Computed values

Crystal	Space group	System	Functional	Remark	Result	measured
BiSb5Te9	Cm, no. 8	2D sheet, 1 layer thick	r2SCAN+D3(BJ)	-	calculated band gap 0.93 eV	-
Al2PN	P-4m2	-	PET-OMat-S (machine-learned potential)	-	bulk modulus 120 GPa	-
Mo3Se2S4	P1, no. 1	2D sheet, 2-layer stack	PBE+D3(BJ)	doubtful	electron affinity 4.10 eV	-
calcium diazenide (CaN2)	I4/mmm, no. 139	-	PET-OMat-S (machine-learned potential)	-	energy of formation -0.60 eV per atom	-
Ga2PSb(11-20)	P3m1, no. 156	4.1-Å-thick slab	DFT (PBEsol)	-	calculated band gap 1.53 eV	-
Nb2Ti2C3N	I4/mmm, no. 139	-	r2SCAN meta-GGA	-	volume 10.6 Å³ per atom	-
Cs3BrI2(100)	Cmmm, no. 65	6.3-Å-thick slab	PW91	-	electron affinity 1.58 eV	-
rocksalt lead sulfide(001)	Fm-3m, no. 225	8.8-Å-thick slab	HSE06 hybrid DFT	-	electron affinity 3.18 eV	PbS (Fm-3m): electron affinity = 4.6 eV (300 K)
titanium monosilicide (TiSi)	-	film with its surfaces parallel to the (010) planes, roughly 13 Å in thickness, outermost Ti sites occupied by Ta	optB88-vdW	-	density of states within about 0.2 eV of the Fermi level 0.700 states/eV per atom	-
TaSe2	-	neutral Se vacancy in a sheet, 36-atom cell	DFT (PBE)	doubtful	work function 4.75 eV	-
MgZnSSe(11-20)	P3m1, no. 156	6.0-Å-thick slab	PBE0@PBE	-	ionization potential 7.19 eV	-
Ge2CO2	I-4m2, no. 119	neutral Ge(C) center, (001) biaxial strain ε = -0.5% (indexed on the ordered crystal's axes), 25 atoms per cell, elemental reference states	SevenNet-0+D3(BJ) (machine-learned potential)	-	defect formation energy 0.90 eV	-